First-principles data

Q: What does r2SCAN meta-GGA give for GaRhNb₆ (Pm-3, No. 200)?
A: The intensity reflection coefficient at 450 nm is 64 %, the intensity reflection coefficient at 550 nm is 65 %, the intensity reflection coefficient at 633 nm is 68 % and the intensity reflection coefficient at 650 nm is 69 %.

Task: estimate the r²SCAN shifted to the HSE06 gap result for Ag4ZnF6 (P4/mnc).
Answer: RI (long-wavelength limit) 1.77, high-frequency dielectric constant 3.13, index of refraction at 589 nm 1.81, Δn (long-wavelength limit) 0.024, optical anisotropy Δn (589 nm) 0.025 and direct absorption onset at α = 1 μm⁻¹ 3.48 eV

Task: estimate the r2SCAN meta-GGA result for Sn₂Pd₃Ni (Ibam, No. 72).
Answer: intensity reflection coefficient at 450 nm 50 %, intensity reflection coefficient at 550 nm 59 %, intensity reflection coefficient at 633 nm 61 % and intensity reflection coefficient at 650 nm 61 %

Q: What does r2SCAN meta-GGA give for Zr9Mo4Pd (P63/mmc)?
A: The real permittivity ε′ at 633 nm is -4.3 and the Im(ε) at 633 nm is 28.

Q: What does r2SCAN meta-GGA give for Al₄ZnPt₃Y₂ (P-4m2, No. 115)?
A: The V_zz at the Y nucleus is 5.08 ×10²¹ V/m², the η_Q(Y) is 0.14, the V_zz at the Zn nucleus is -1.09 ×10²¹ V/m², the η_Q(Zn) is 0.00, the size of the Zn NMR quadrupolar coupling C_Q is 3.21 MHz and the highest-frequency Zn NQR line is 0.964 MHz.

Q: What does HSE06 hybrid DFT give for Mn₃SrBr₈ (R-3m, No. 166)?
A: The calculated direct band gap is 4.47 eV.

Q: What does r²SCAN+rVV10 shifted to the HSE06 gap give for ordered InI₀.₂₅Cl₀.₇₅ (Cmmm, No. 65)?
A: The a-axis refractive index at 589 nm is 2.78, the refractive index n along [010] at λ = 589 nm is 2.79 and the n_c(589 nm) is 2.82.

Q: What does r2SCAN meta-GGA give for AgLaSrGe (F-43m, No. 216) (remark: metallic, and in good metals electrons carry most of the heat)?
A: The κ_el at room temperature from the Wiedemann–Franz relation is 26 W/m-K, the B/G ratio is 1.93, the longitudinal wave velocity is 3.74 km/s, the transverse elastic wave velocity v_t is 2.07 km/s, the average sound speed v_avg is 2.31 km/s, the Debye temp. is 227 K and the lower limit of lattice thermal conductivity is 0.48 W/m-K.